Simulation summary

When the reaction Si-H* + ZrCl4 → Si-ZrCl3* + HCl (ligand exchange on a hydrogen-ended surface) on H-passivated Si(111) with a single H on every outermost Si atom (lateral cell size 1.15 nm²) is calculated with transition-state theory on HSE06-D3(BJ)//r2SCAN+rVV10 with a CCSD(T) cluster correction (remark: not checked against measurements), the log10 of the rate of crossing the barrier in s⁻¹ (from the gas at 1 Torr, per free site, 100 °C) is -20.1, the log10 of the rate of crossing the barrier in s⁻¹ (from the gas at 1 Torr, per free site, 200 °C) is -15.6, the log10 of the rate of crossing the barrier in s⁻¹ (from the gas at 1 Torr, per free site, 300 °C) is -12.5, the log10 of the rate of crossing the barrier in s⁻¹ (from the gas at 1 Torr, per free site, 400 °C) is -10.4, the log10 of the rate constant of crossing the barrier in s⁻¹ (from the adsorbed state, 100 °C) is -15.1 and the log10 of the rate constant of crossing the barrier in s⁻¹ (from the adsorbed state, 200 °C) is -9.3.

When the etch step (*O)2Si(OH)2 + HF(g) → (*O)2SiF(OH) + H2O(g) (HF replacing OH) on amorphous SiO2 with an OH coverage of 4.1 nm⁻² (Si site, starting Si-O bonds (Å): 1.60, 1.63, 1.64, 1.64, cell 1.45 nm²) is calculated with transition-state theory on r2SCAN+rVV10 (remark: this method missed its lab check on barriers; one patch of a glass that a learned potential made; one site of one small amorphous model; the surface is metastable, as it has a lower form), the log10 of the rate of crossing the barrier in s⁻¹ (from the gas at 1 Torr, per free site, 250 °C) is 0.1, the log10 of the rate of crossing the barrier in s⁻¹ (from the gas at 1 Torr, per free site, 600 °C) is 1.0, the log10 of the rate constant of crossing the barrier in s⁻¹ (from the adsorbed state, 25 °C) is -1.4, the log10 of the rate constant of crossing the barrier in s⁻¹ (from the adsorbed state, 250 °C) is 4.2 and the log10 of the rate constant of crossing the barrier in s⁻¹ (from the adsorbed state, 600 °C) is 7.2.